DFT results

## AgTcO$_{4}$ [I4$_{1}$/a]
LDA results
formation energy: -1.4 eV/atom

## CaF2-type CoSi$_{2}$, substitutional Fe impurity at the Co site (FeCo), site fraction 1/8
r²SCAN results
density of states within about 0.4 eV of the Fermi level: 0.383 states/eV per atom

## SnGe$_{4}$(100) surface [C2/m], 18.2 Å film with H-terminated surfaces
PBE results
ionization potential: 4.3 eV

## alpha-quartz SiO$_{2}$(0001) surface [P3$_{1}$21], film thickness 7.3 Å
PBEsol results
surface energy: 2.4 J/m2
measured: SiO2 (quartz, P3121): mean surface energy = 0.78 J/m² (powder)

## LaLu5ScAlO12 [Cm]
r²SCAN results
remark: doubtful
hole mass (harmonic mean over directions): 2.494 m_e

## Al$_{8}$As$_{7}$Bi [Pmm2], neutral Al on the As site (AlAs) (site 3 of 5), cell size N$_{atoms}$ = 32
PBEsol results
mean outward shift of the defect site's first shell of neighbours: 0.090 Å
largest shift of a host atom: 0.099 Å

## TiTaV$_{2}$O$_{8}$ [P2/m]
PBEsol results
remark: doubtful: the cell and its end members may not have kept one structure
energy of mixing from TiV3O8 and TiTa3O8 in the P2/m structure: -36.09 meV/atom

## NbMoO$_{4}$, 2D sheet
PBE results
remark: doubtful
density of states within about 0.4 eV of the Fermi level: 0.314 states/eV per atom